First-principles data

PBE0-D3(BJ) gives the gas-phase reaction Ti(OMe)3(OtBu) → Ti(OMe)2(OtBu) + OMe a reactant Ti-O distance to the leaving group of 1.795 Å, a total bond order to the leaving ligand (Wiberg-Mayer analysis) of 0.95, a reciprocal of the compliance constant of the bond that breaks of 335 N/m, a Bader charge of the leaving ligand in the reactant of -0.59 e and a vertical electronic dissociation energy (unrelaxed fragments) of 446 kJ/mol.
ωB97M-V//ωB97X-D3(BJ) gives S-atom loss on electron ionization of gaseous COS (products: CO⁺ + S + 2 e⁻) (remark: not checked against measurements; unsure, as CCSD(T) disagrees) a thermodynamic threshold energy at 0 K of 17.41 eV.
ωB97M-V//ωB97X-D3(BJ) predicts that the gas-phase dissociation ZnCl(OtBu)⁻ → Zn(OtBu)⁻ + Cl (remark: not checked against measurements) has an energy of dissociation at 0 K of 3.58 eV.
transition-state theory on optB88-vdW//r²SCAN+rVV10 (no better than guessing on published processes) predicts that the initial uptake of HfCl4 after the inhibitor trichloro(propyl)silane (100 Pa; a full layer wherever it stays) on bare Cu(111) versus amorphous SiO2 with 4.1 OH per nm² (precursor at 10 Pa) (remark: r2SCAN+rVV10 missed its lab check on sticking probabilities; first steps on ideal surfaces, not a film's selectivity; one patch of a glass that a learned potential made; the limits are for a further step that takes 1 s or no time; the slab has a lower form; this approach missed its lab check on selectivity) has a lower bound on log10 of the ratio of uptake rates, Cu(111) to SiO2, at 150 °C of -8.1, a lower bound on log10 of the ratio of uptake rates, Cu(111) to SiO2, at 250 °C of -9.6, a lower bound on log10 of the ratio of uptake rates, Cu(111) to SiO2, at 350 °C of -10.5, an upper limit of log10(R_Cu(111)/R_SiO2) for uptake at 150 °C of 0.0, an upper limit of log10(R_Cu(111)/R_SiO2) for uptake at 250 °C of 0.0 and an upper limit of log10(R_Cu(111)/R_SiO2) for uptake at 350 °C of 0.0.
r²SCAN + Landauer transport predicts that phosphorus incorporated on nickel sites at the Σ9 symmetric tilt GB (plane (221), rotation axis [1-10]) in CsCl-type NiAl (GB solute coverage = 4.06 atoms nm⁻²) (remark: this method missed its lab check on pure metals' clean boundaries; a lower structure may exist; may not be converged) has an impurity-induced excess boundary resistance (resistance × area) of 0.16 fΩ m², a RA product of 1.28 fΩ m², a mean probability of electron backscattering at the interface of 57.5 % and a Landauer conductance per unit area of 0.4505 ×10¹⁵ S/m².
HSE06 gives wurtzite GaN with 8.33% Be and 8.33% Sn on the cation sublattice (cell and ions relaxed to zero stress, single Ga40Be4Sn4N48 SQS cell) (remark: not checked against measurements) a kt² of 1.6 %.
rev-vdW-DF2//r²SCAN+rVV10 predicts that a full inhibitor layer of phenol (bound by phenol + OH* → C6H5O* + H2O) on a-Al2O3 (7.2 OH/nm²) (surface cell area 1.11 nm², 3.6 molecules nm⁻²) (remark: r2SCAN+rVV10 missed its lab check on layers' densities and losses; one patch of a glass that a learned potential made; the slab has a lower form) has a mean ΔE_rxn per molecule of -0.35 eV and a reaction energy of putting back the most weakly held molecule of -0.31 eV.
PBEsol + Boltzmann transport with a constant relaxation time gives the zirconium copper silicide Zr3Cu4Si2 (#189) (at the r2SCAN equilibrium geometry) (remark: the same calculation in r2SCAN missed its lab check on Hall coefficients for a constant mean free path; a component's sign depends on the scattering that is assumed) an ordinary Hall effect (OHE) coefficient in a weak a-axis magnetic field at 295 K (negative for electrons) of -3.31 ×10⁻¹⁰ m³/C, an ordinary Hall coefficient R0 in the low-field limit (T = 295 K, H ∥ c, negative for electrons) of 1.72 ×10⁻¹⁰ m³/C and a low-field ordinary Hall constant at 295 K, averaged over field directions (positive if hole-like) of -1.63 ×10⁻¹⁰ m³/C.
PBEsol gives molybdenum (Mo) (#229) (fully relaxed (123)[11-1] shear deformation) (remark: not checked against measurements) an engineering shear strain γ at the ideal shear strength of 24.5 %.
HSE06 gives atomic hydrogen adsorbed on a freestanding monolayer of gray arsenic (remark: such values missed their lab check) a (+/0) defect level above the top of the valence band of 0.96 eV, a (+/0) defect level below the bottom of the conduction band of 1.32 eV, an ε(+1/0) vs. vacuum of -4.90 eV, a (0/-) defect level above the top of the valence band of 1.72 eV, a (0/-) defect level below the bottom of the conduction band of 0.55 eV and an ε(0/-1) vs. vacuum of -4.14 eV.
HSE06 (relaxed in HSE06) predicts that the V_O-2H complex in a-InGaZnO with In:Ga:Zn = 4:2:3 (mean of the values at the individual sites) (remark: a learned potential made the glass; not checked against measurements; the RPA puts such levels lower in energy) has a (2+/0) defect level below the bottom of the conduction band of -0.76 eV and a thermodynamic transition level ε(+2/0) measured downwards from the CBM, after any downhill hop in each charge state of -0.71 eV.
ωB97M-V//ωB97X-D3(BJ) predicts that the gas-phase silylation Rh(C2H4)2(acac) + SiH4 → Rh(C2H4)2(SiH3) + Hacac (Hacac: acetylacetone (enol), acac: acetylacetonate) (remark: not checked against measurements) has an enthalpy of the singlet transition state for step 1 of 2 relative to the separated reactants at 298 K of 24.1 kJ/mol.
ωB97M-V//PBE0-D3(BJ) gives the gas-phase reaction Cu(OAc) → Cu + OAc (remark: not checked against measurements) a BDE_298 of 350.7 kJ/mol, a Gibbs free energy change of the reaction at 298 K and 1 bar of 313 kJ/mol, a Gibbs free energy change of the reaction at 500 K and 1 bar of 288 kJ/mol and a Gibbs free energy change of the reaction at 700 K and 1 bar of 262 kJ/mol.
RPBE ΔSCF on r²SCAN+rVV10 geometries gives an N atom (bonded to 3 Ir of the surface) of adsorbed atomic N on bare (111)-oriented iridium surface (θ = 0.98 nm⁻²) a N 1s binding energy (referenced to the Fermi level, calibrated to one measured line) of 397.56 eV.
transition-state theory on rev-vdW-DF2//r²SCAN+rVV10 predicts that acetylacetone (enol) adsorbed on amorphous Ta2O5 with 4.7 OH per nm² (1.27 nm² cell) (remark: not checked against measurements; one patch of a glass that a learned potential made; the slab has a lower form) has a kB T² d ln k_des/dT for molecular desorption at 250 °C of 1.07 eV, a log10 k_des (k_des in s⁻¹) for desorption of the intact molecule at 150 °C of 6.2, a log10 k_des (k_des in s⁻¹) for desorption of the intact molecule at 250 °C of 8.7, a log10 k_des (k_des in s⁻¹) for desorption of the intact molecule at 350 °C of 10.3 and a log10 k_des (k_des in s⁻¹) for desorption of the intact molecule at 450 °C of 11.5.
r²SCAN+rVV10 predicts that the etch step Cl2(g) → Cl (held as an anion, near the surface but with no covalent bond to it) + Cl (on a further Si and a further Si), with the surface's Si-Si parted (the first reaction of Cl2 near the Si-Si back bond of (*Si)2SiCl2; once the site has reacted with 1 HCl) on Si(100)-(2×1) passivated with one H per dimer atom (two per dimer) (1.18 nm² slab cell) has a r‡(Cl-Cl), bond cleaved in the reaction of 2.23 Å and a lower bound for the TS imaginary mode (magnitude) of 110 cm-1.
LAK ΔSCF on r²SCAN geometries gives an O atom (neighbours Zn at 1.87 Å (which has 4 O), Zn at 1.87 Å (3 O), In at 2.05 Å (5 O); 2.54 Å from the defect) at an O vacancy (charge +2; the missing O was bonded to 1 In, 1 Ga and 1 Zn; nearest metals In at 2.1 Å, Zn at 2.2 Å, Ga at 2.4 Å, Zn at 2.9 Å and Zn at 3.0 Å) in am-InGaZnO4 (remark: not checked against measurements; a learned potential made the glass; without the cell's charged background, about 0.2 eV higher per unit of positive charge) an O 1s core-level binding energy shift relative to the O average in the defect-free film of -0.32 eV.
rev-vdW-DF2 gives the surface reaction CH3O_ads → HCHO_ads + H_ads on single-crystal Ni(111) (remark: not checked against measurements) a surface reaction energy ΔE, each adsorbate in its own cell of 0.24 eV.
rev-vdW-DF2 predicts that Mo substituting for one Cu atom at a depth of 1.0 Å in Al-terminated θ-CuAl2(001) has a signed vertical distance of Mo above the clean slab's top atoms of -0.83 Å, a displacement Δr of Mo from its nominal lattice site of 0.14 Å, a distance from the molybdenum atom to its nearest aluminum neighbor of 2.56 Å, a distance from the molybdenum atom to its nearest copper neighbor of 2.65 Å, a Bader net atomic charge Q(Mo) of -2.41 e and a largest host-lattice atomic displacement u_max of 0.52 Å.
rev-vdW-DF2 predicts that the reaction Ti(N(CH3)2)2* + H* → Ti(N(CH3)2)* + HN(CH3)2* on Si/Ti-terminated Ti5Si3(0001) (remark: this method puts whole depositions too far uphill; the program warned about an electronic state) has a surface reaction energy ΔE, each adsorbate in its own cell of 1.58 eV.
ωB97M-V/SMD//B3LYP-D4 gives Ge–Si bond cleavage in Ge(GeH3)(SiH3)(OH)-SiH3 (a cluster model of SiGe) by OH⁻ in aqueous solution (3 extra explicit H2O, [etchant] = 1 M, associative pathway) (remark: this method missed its lab check; the change with temperature is unreliable; ωB97M-V's barriers for Ge and SiGe are far above those from measured etch rates) an effective activation Gibbs energy at 80 °C (maximum rise above the lowest preceding minimum, reactants included) of 98.4 kJ/mol and a log₁₀(k_TST/s⁻¹) per bond (80 °C, [etchant] = 1 M) of -1.7.
r2SCAN gives wurtzite AlN doped with 41.7% In on the cation sites (no applied stress, one quasirandom Al28In20N48 supercell, single-domain homogeneous reversal by way of the h-BN-type structure) (remark: not checked against measurements) a ferroelectric switching barrier of 356.2 meV per formula unit, a ΔE between final and initial polarization states, E_final − E_initial, with dopants kept on their original sites of -1.3 meV per formula unit and a Ps along c (ΔP/2) of 123.0 μC/cm².
ωB97M-V//ωB97X-D3(BJ) gives the gas-phase dissociation Hnacnac⁺ → CH3NHC(CH2)CHC(CH3)NCH3⁺ (rearranged) + H (parent molecule: N,N'-dimethyl-2,4-pentanediimine (enamine)) (remark: not checked against measurements) an energy of dissociation at 0 K of 3.44 eV.
r2SCAN predicts that an Sb atom dissolved interstitially in amorphous SiO2 (defect charge +2, energetically preferred site of each cell, arithmetic mean over cells) (remark: a learned potential made the glass) has a QTAIM charge of Sb of 1.48 e and a net magnetic moment (spin) of 1 μ_B.
r²SCAN (VASP) predicts that Bi substituting for P at an intrinsic stacking fault (ISF) on (111) in gallium phosphide (GaP) (#216) (in the q = 0 charge state) has a relaxation volume at a bulk-like site far from the fault plane of 17.6 Å^3.
RPBE//rev-vdW-DF2 predicts that the decomposition SiCl3CH3* → SiCl2CH3* + Cl* over Si-terminated IrSi(011), indexed with b < a < c (remark: further bonds break past the saddle) has an apparent activation energy relative to the gas-phase reactant of 1.44 eV.
one-shot HSE06 on r²SCAN+rVV10 orbitals and geometries gives a free-standing (110) film of 8 cation layers cut from polar orthorhombic (Pca21) Hf0.5Zr0.5O2 (polar axis c, Hf and Zr in alternate planes, with 1 HF taken up on each face per 37 Å² cell) (remark: not checked against measurements; sensitive to the arrangement of H; the k-mesh can miss a band edge) an energy from the valence band maximum to the vacuum level (average of both surfaces) of 8.22 eV, an electron affinity E_vac − EC (avg. of both sides) of 2.49 eV and a calculated electronic band gap (counting any surface states) of 5.74 eV.
transition-state theory on PBE0-D3(BJ) predicts that the gas-phase reaction Hf(tBu)(NMe2)3 → HfH(NMe2)3 + Me2C=CH2 (remark: not checked against measurements) has a common logarithm of the unimolecular rate coefficient in the high-pressure limit (s⁻¹), 200 °C of -2.5, a common logarithm of the unimolecular rate coefficient in the high-pressure limit (s⁻¹), 300 °C of 0.2 and a common logarithm of the unimolecular rate coefficient in the high-pressure limit (s⁻¹), 400 °C of 2.2.
transition-state theory on r²SCAN+rVV10 predicts that the reaction Ru(tmm)(CO)3 → Ru(tmm)(CO)2* + CO* (Ru(tmm)(CO)3 = tricarbonyl(trimethylenemethane)ruthenium) at a full inhibitor layer of butanal (bound by butanal → C4H7O* + ½ H2; 5.6 per nm²) on clean TiN(100) surface (1.78 nm² supercell, gas pressure 10 Pa) (remark: not checked against measurements; a higher saddle may lie on the way; from a constrained structure, not a true saddle; its electronic state is in doubt; the inhibitors move aside, over an unknown barrier; the product can fall back, so it assumes a further step that takes 1 s; with estimated vibrations) has a common logarithm of the net per-site reaction rate in s⁻¹ at 150 °C, competition from other reactions ignored of -27.2, a common logarithm of the net per-site reaction rate in s⁻¹ at 250 °C, competition from other reactions ignored of -23.8 and a common logarithm of the net per-site reaction rate in s⁻¹ at 350 °C, competition from other reactions ignored of -22.1.
LAK on r²SCAN geometries predicts that a Zn atom (neighbours O at 1.98, 2.00, 2.04 and 2.05 Å; H at 2.03 Å; nearest metal Ga at 2.82 Å; 1.9 Å from the defect) at an O vacancy holding one H (charge 0; as H on metal; the missing O was bonded to 2 Ga and 1 Zn; nearest metals Zn at 1.9 Å, Ga at 1.9 Å, Ga at 2.3 Å, Zn at 3.3 Å and Ga at 3.3 Å) in amorphous Ga-Zn oxide (Ga:Zn = 1:1) (remark: a learned potential made the glass; this form is never the stable one in HSE06) has an atomic s spin population ρs in the PAW sphere of 0.002 electrons, a p component of the local spin magnetization in the PAW sphere of 0.003 electrons and a net spin of d character in the atom's projector augmented-wave sphere of 0.004 electrons.
r²SCAN+rVV10 with HSE06 band edges gives the Ru interstitial (Ru_i) in h-boron nitride (#194) (remark: a lower state may be missing) a ZPL of the conduction-band-to-defect transition (initial charge state +1) of 2.82 eV, a relaxation energy for electron capture in charge state +1 of 0.73 eV, an average vibrational quantum for electron capture by a centre of charge +1 of 91 meV, a lower limit on the Huang–Rhys factor for electron capture by a center of charge +1 of 8.0, a classical NMP barrier (e⁻ capture, initial charge state +1) of 1.49 eV and a full width at half maximum of the emission band at 300 K for electron capture at charge +1 of 0.63 eV.
r2SCAN predicts that volume diffusion of S in fcc Cu (remark: this method missed its lab check) has an Ea (diffusion, incl. any defect formation) of 1.47 eV.